DFT results

Compound & Space group & Case & Functional & Remark & Result \\
\hline
scrutinyite (PbO₂) & - & neutral H interstitial, supercell of 24 atoms & DFT (PBEsol) & - & largest shift of a host atom 0.215 Å \\
SiH & P3̄m1 & freestanding sheet, 2L & r2SCAN+D3(BJ) & - & calculated band gap 2.38 eV \\
W4SSe7 & Cm & sheet, 2 layers & SCAN & doubtful & ionization potential 5.06 eV \\
InAlPAs & R3m & (112̄0)-oriented surface, film thickness 8.1 Å & hybrid DFT (HSE06) & - & electron affinity 3.82 eV \\